DFT results

## PtPdSi (010) (space group C2/m, no. 12), thickness t = 5.9 Å
DFT (r2SCAN) results
remark: doubtful: it includes the strain energy of another functional's geometry
γ<sub>surf</sub>: 1.42 J/m²

## anatase-type stannic oxide (110), thickness t = 4.3 Å
DFT-PBE results
remark: doubtful: it includes the strain energy of another functional's geometry
γ<sub>surf</sub>: 1.47 J/m²

## Li<sub>2</sub>BiNbO<sub>6</sub> (11-20) (space group R-3, no. 148), thickness t = 5.3 Å
SevenNet-l3i5 (machine-learned potential) results
γ<sub>surf</sub>: 0.73 J/m²

## beta-NaFeO2-type zinc germanium nitride (010), thickness t = 6.4 Å
DFT-PBEsol results
γ<sub>surf</sub>: 1.78 J/m²

## CsScF4 (space group I-4m2, #119), (100) facet, d_slab = 8.1 Å
DFT-PBEsol results
γ<sub>surf</sub>: -0.06 J/m²

## CsKTe<sub>3</sub> (110) (space group Cmc2<sub>1</sub>, no. 36), thickness t = 20.8 Å
PBE+D3 results
remark: doubtful: it includes the strain energy of another functional's geometry
γ<sub>surf</sub>: 0.26 J/m²

## YScAlN3 (space group P3m1), (11-20) surface, 9.5 Å film
PET-OMAD-S+D3(BJ) (machine-learned potential) results
γ<sub>surf</sub>: 2.73 J/m²

## hcp Ag (space group P63/mmc), (0001) surface, 4.7 Å film
DFT (r2SCAN) results
remark: doubtful: it includes the strain energy of another functional's geometry
γ<sub>surf</sub>: 0.85 J/m²
experiment: Ag (Fm-3m): mean surface energy = 1.14 J/m²

## palladium (Pd) (space group Fm-3m, no. 225), (001) surface plane, thickness t = 3.9 Å
WC results
remark: doubtful: it includes the strain energy of another functional's geometry
γ<sub>surf</sub>: 1.92 J/m²
experiment: Pd (fcc, Fm-3m): mean surface energy = 2.1 J/m²

## CuPt-ordered InGaSb2 (space group R3m), (11-20) surface, 4.5 Å film
DFT-PBE results
γ<sub>surf</sub>: 0.30 J/m²

## Ta2CuAl (space group Pmmm), (110) surface, 4.6 Å film
PET-OMAD-S (machine-learned potential) results
γ<sub>surf</sub>: 2.02 J/m²

## RhCo (11-20) (space group P-6m2, no. 187), thickness t = 8.0 Å
MACE-MPA-0 (machine-learned potential) results
γ<sub>surf</sub>: 2.34 J/m²